DFT results

DD-RSH-CAM predicts that Y2ZnSnO6 (space group C2/m) (at 5 GPa) has an optical absorption threshold at 10 per micron of 7.448 eV, a R at 589 nm of 9.388 %, a refractive index at a wavelength of 589 nm of 1.883, a k at 589 nm of 0.000, a refractive index at a wavelength of 193 nm of 2.197 and a k at 193 nm of 0.006.
BLYP gives Ti2Ru2CoCuAl2 (space group P-4m2) (P-4m2 order with 67% unlike pairs) a DOS within ~0.4 eV of E_F of 0.425 states/eV per atom.
PBEsol predicts that CaCoSb2 (space group P4/nmm) has a crystallographic density D_x of 6.377 g/cm³, an average nearest-neighbour interatomic distance of 2.807 Å, a lattice parameter along the a axis of 4.264 Å, a unit-cell edge length c of 9.813 Å and a mean Co-site bond distance (CN = 4) of 2.502 Å.
PBEsol+D3(BJ) predicts that RbMgAuTe2 (space group I-4m2) (remark: doubtful: the cell is unstable against strain in DFT) has an incompressibility of 36 GPa.
PBEsol gives ordered Ca2Mg0.5Cd0.5PAs (space group Cm) (+1% biaxial strain in the (001) plane, other dimensions held) an electron effective mass of 0.35 mₑ.
PBEsol predicts that ordered Mg1.5Cd0.5Hf2Ni3 (space group Pm) has a cell volume per atom of 16.1 Å³ per atom.
r2SCAN gives UPt4Cu (space group F-43m) (remark: doubtful: the cells may be in different spin or electronic states, so their differences needn't come from the stated change) a DOS within ~0.2 eV of E_F of 0.991 states/eV per atom.
WC predicts that NaLaRuH6 (space group F-43m) has an electron effective mass of 0.70 mₑ.
LDA predicts that InSnSe (space group R-3m) has a cell volume per atom of 30.7 Å³ per atom.
MACE-MPA-0 (machine-learned potential) gives BaBi2O4 (space group Fd-3m) a lowest Γ-point phonon frequency excluding acoustic modes (imaginary reported as negative) of -184.5 cm-1.
LDA predicts that PbRhO3 (space group P63/mmc) (on the lattice of BaRhO3) has a DOS within ~0.2 eV of E_F of 0.543 states/eV per atom.
HSE12 gives BaYPt4 (space group F-43m) a DOS within ~0.2 eV of E_F of 0.436 states/eV per atom.
BEEF-vdW predicts that CdHgBeTe3 (space group I4mm) (at 1 GPa) has a DOS within ~0.2 eV of E_F of 0.454 states/eV per atom.
PBEsol+SOC predicts that MgZnPbTiO6 (space group R3) has an orientationally averaged effective hole mass (harmonic average) of 1.666 mₑ.
DSH gives Ba2ZnO3 (space group Immm) (-1% uniaxial strain along [100]) a computed band gap of 3.27 eV.
PET-OMat-S (machine-learned potential) predicts that Pd3Se2 (space group Cmcm) has a VRH shear modulus G of 27.40 GPa, an E_Hill of 76.07 GPa, a Poisson's ratio (Voigt–Reuss–Hill average) of 0.388, a longitudinal wave velocity of the polycrystalline aggregate of 4.077 km/s, a shear sound speed (polycrystalline) of 1.743 km/s and a Debye temperature (elastic) of 225.6 K.